At the PBEsol on r²SCAN geometries level, a lattice Al atom given an initial recoil energy in AlF3 (aluminum trifluoride) (α-AlF3, coordination 6 (F), 176-atom cell at 0 K, knock-on direction ≈3° from [10-10] and 40° from the nearest bonded neighbour, miss distance 1.1 Å to the F atom 1.4 Å ahead, single run with 81 eV recoil energy) (remark: not checked against measurements) shows an excess potential energy ΔE_pot over the pristine lattice at the trajectory's highest-energy snapshot of 47.64 eV.
According to RPBE on r²SCAN geometries, a lattice W atom given an initial recoil energy in WS2 (tungsten(IV) sulfide) (polytype 2H, knock-on atom with 6 bonds to S, 150-atom box at 0 K, r2SCAN+rVV10 cell parameters, knock-on direction roughly 3° from [0001] and 48° away from heading toward a bonded neighbor, S atom 4.7 Å ahead lying 0.2 Å off the launch axis, initial kinetic energy 15.7 eV, one simulation) (remark: not checked against measurements) has an excess potential energy ΔE_pot over the pristine lattice at the trajectory's highest-energy snapshot of 13.46 eV.
According to HSE06 on r²SCAN geometries, a lattice N atom given an initial recoil energy in BN (boron nitride) (hexagonal BN structure, bonded to 3 B, 192-atom cell at 0 K, at r2SCAN+rVV10's lattice, kicked about 3° off [0001], 88° from pointing at a bonded neighbour, on a line that passes 0.2 Å from the B atom 3.2 Å ahead, one trajectory after a recoil of 32.6 eV) (remark: not checked against measurements) has an excess potential energy ΔE_pot over the pristine lattice at the trajectory's highest-energy snapshot of 24.16 eV.
According to RPBE on r²SCAN geometries, a lattice P atom given an initial recoil energy in InP (indium monophosphide) (space group F-43m, cubic) (E_recoil = 15.7 eV, single run, T = 0 K, N = 144 atoms, CN = 4 (In), PKA direction [-0.08 -1 -0.75], 33° off the PKA→In bond vector, impact parameter b = 0.7 Å to P 4.1 Å ahead) (remark: not checked against measurements) has an excess potential energy ΔE_pot over the pristine lattice at the trajectory's highest-energy snapshot of 11.78 eV.